Simulation summary

## gas-phase reaction AlH2(OEt) → AlH + EtOH
PBE0-D3(BJ) results
size of the imaginary frequency along the reaction coordinate at the transition state: 1510 1/cm
transition-state Al-H bond length (bond being broken): 1.725 Å
transition-state Al-O bond length (bond being broken): 1.834 Å
interatomic distance between oxygen and hydrogen in the transition state, for the bond that forms: 1.302 Å

## gas-phase reaction S(OEt)2 → SH(OEt) + MeCHO
PBE0-D3(BJ) results
size of the imaginary frequency along the reaction coordinate at the transition state: 540 1/cm
transition-state C-H bond length (bond being broken): 1.300 Å
transition-state S-O bond length (bond being broken): 2.091 Å
interatomic distance between sulfur and hydrogen in the transition state, for the bond that forms: 1.675 Å

## gas-phase reaction RuF5 + H2 → RuHF4 + HF
PBE0-D3(BJ) results
size of the imaginary frequency along the reaction coordinate at the transition state: 1237 1/cm
r_TS(H-H, breaking): 1.001 Å
transition-state Ru-F bond length (bond being broken): 2.001 Å
interatomic distance between fluorine and hydrogen in the transition state, for the bond that forms: 1.238 Å
interatomic distance between ruthenium and hydrogen in the transition state, for the bond that forms: 1.787 Å

## the gas-phase reaction La(iBu)3 → LaH(iBu)2 + Me2C=CH2
PBE0-D3(BJ) results
size of the imaginary frequency along the reaction coordinate at the transition state: 342 1/cm
transition-state C-H bond length (bond being broken): 2.063 Å
transition-state La-C bond length (bond being broken): 2.736 Å
interatomic distance between lanthanum and hydrogen in the transition state, for the bond that forms: 2.135 Å